## Li2YAu4 (No. 139)
r2SCAN meta-GGA results
magnetization M: 0.00 μ_B/atom

## lithium auride (LiAu) (No. 225)
r2SCAN meta-GGA results
magnetization M: 0.00 μ_B/atom